Calculated properties

Formula & Space group & Case & Method & Remark & Result \\
\hline
Sc6MnAs2 & P-62m & (10-10) surface, 6.2 Å film & HISS & - & electronic density of states near the Fermi level (within about 0.2 eV) 0.628 states/eV per atom \\
V$_2$Al$_3$ & C2/m & - & r²SCAN & - & a-axis lattice constant 9.146 Å; unit-cell parameter b 3.379 Å; c-axis length 6.425 Å; β (conventional cell) 133.8 degrees \\
nickelous oxide & R$\bar{3}$m & Nb$_\text{Ni}$, substituted fraction x = 1/26 & PBEsol & doubtful: the moment doesn't fit the electron count, so bands are partly filled on this k-mesh & net spin magnetic moment per cell 1.703 μB; maximum local spin moment 1.288 μB \\
B$_6$P$_5$As & Cm & Vac$_\text{P}^{×}$ (site 1 of 5), cell size N$_{atoms}$ = 24 & r²SCAN & doubtful & maximum local spin moment 0.338 μB \\
Nb$_4$W$_3$C$_3$N$_4$ & P3m1 & - & r²SCAN & - & electronic density of states near the Fermi level (within about 0.4 eV) 0.182 states/eV per atom \\
La5Ag4 & C2/m & - & HSE03 & - & electronic density of states near the Fermi level (within about 0.2 eV) 1.075 states/eV per atom \\
cubic Laves phase YCo2 & Fd-3m & - & SOGGA11 & - & electronic density of states near the Fermi level (within about 0.4 eV) 1.366 states/eV per atom; spin polarisation in the vicinity of the Fermi level -49.75 %; maximum local spin moment 1.082 μB \\
MgZrRhNi & F$\bar{4}$3m & Zr$_\text{Mg}^{×}$, cell size N$_{atoms}$ = 32 & r²SCAN & - & electronic density of states near the Fermi level (within about 0.4 eV) 0.660 states/eV per atom \\
Sr2CoGe2O7 & P-421m & neutral O vacancy (next to 2 Ge), 48-atom cell & PBEsol & - & net spin magnetic moment per cell 12 μB; maximum local spin moment 2.408 μB \\
BaCu3InS4 & Ama2 & Cd substituting for In, 1 in 4 & r²SCAN & - & substitutional energy 0.43 eV \\
La8AsP3Te4 & R-3m & neutral La vacancy (next to 3 P and 3 Te), 32-atom cell, from the pure elements & optPBE-vdW & doubtful: it includes the strain energy of another functional's geometry & defect formation enthalpy ΔH$_f$ 3.35 eV \\
ScPt$_7$ & Fm$\bar{3}$m & - & optB88-vdW & - & electronic density of states near the Fermi level (within about 0.4 eV) 0.956 states/eV per atom \\
CaHf$_5$Al$_2$N$_2$ & P$\bar{1}$ & large pair separation & HSE06 & - & electronic density of states near the Fermi level (within about 0.4 eV) 0.389 states/eV per atom \\
La3Ni2N3P2 & I4/mmm & - & PBEsol & - & cell volume per atom 15.1 Å³/atom \\
ZrSe$_2$Br$_2$ & P$\bar{1}$ & - & r²SCAN & doubtful: it includes the strain energy of another functional's geometry & formation energy from the elements -1.38 eV per atom \\
Y$_3$Zn & P4/mmm & Vac$_\text{Y}^{×}$ (4-fold site), cell size N$_{atoms}$ = 32 & PBEsol & - & electronic density of states near the Fermi level (within about 0.4 eV) 1.251 states/eV per atom \\
Pd$_3$Au$_2$SnAs$_2$ & Cm & - & PET-MAD-S 1.6 (machine-learned potential) & doubtful: it relaxed to a cell whose proportions differ from the given one's by over 8% & G$_{Hill}$ 18.13 GPa; modulus of elasticity (Hill average) 50.76 GPa; ω$_{max}$(Γ) of the simulation cell 228.3 cm⁻¹; energy relative to the composition-weighted average of Au$_5$SnAs$_2$ and Pd$_5$SnAs$_2$ in their Immm forms -8.769 meV per atom; ν$_{VRH}$ 0.400; longitudinal sound velocity v$_l$ (polycrystalline) 3.105 km s⁻¹ \\
cuprite red copper oxide & - & (311) face, film thickness 5.1 Å & r2SCAN+D4 & doubtful: it includes the strain energy of another functional's geometry & E$_{surf}$ 0.95 J/m² \\
InGa$_4$P$_5$ & I$\bar{4}$m2 & - & r²SCAN & - & hole effective mass (harmonic mean over directions) 0.236 m0 \\
Sc$_2$Ga$_3$AlN$_6$ & Cmmm & - & PBEsol & - & computed minimum direct energy gap 0.819 eV \\
Mg$_2$Sc$_3$Pd$_4$ & P$\bar{3}$m1 & (10$\bar{1}$0) face, film thickness 7.9 Å & r²SCAN & - & average distance from each atom to its closest neighbor 2.690 Å; slab thickness d between the centres of the outermost atoms 6.582 Å; minimum distance between any two atoms 2.630 Å \\
Mg$_3$YNi$_8$ & R3m & Cd$_\text{Mg}$ (next to 4 Mg and 12 Ni), substituted fraction x = 1/12 & HSE06 & - & electronic density of states near the Fermi level (within about 0.4 eV) 0.580 states/eV per atom \\
HgZn$_2$Te$_3$ & Cm & - & r²SCAN & - & a-axis lattice constant 16.46 Å; unit-cell parameter b 4.406 Å; c-axis length 10.56 Å \\
KH$_2$CoPO$_5$ & Pmn2$_1$ & P$_\text{Co}^{×}$, cell size N$_{atoms}$ = 40 & r²SCAN & - & net spin magnetic moment per cell 8 μB; maximum local spin moment 2.439 μB \\